CsK2P (Fm-3m); LAK; computed direct band gap: 1.87 eV; computed energy gap including spin-orbit interaction: 1.84 eV
CoH4Na (Cmcm); HSE06; computed direct band gap: 2.69 eV
Cl6GeInRb (P-1); r2SCAN; computed direct band gap: 3.28 eV
AsO3Ti (P21/c); r2SCAN+U+rVV10; computed direct band gap: 1.51 eV
SbAs (P213); HSE06; computed direct band gap: 1.20 eV
O15P4Pb5 (R-3m); r2SCANh; computed direct band gap: 4.63 eV; crystallographic density D_x: 6.81 g/cm^3; energy above the lowest-energy combination of other phases: 93 meV atom⁻¹
TeSe2 (C2); HSE06; computed direct band gap: 1.25 eV
LiO6VW (P-1); HSE06; computed direct band gap: 4.46 eV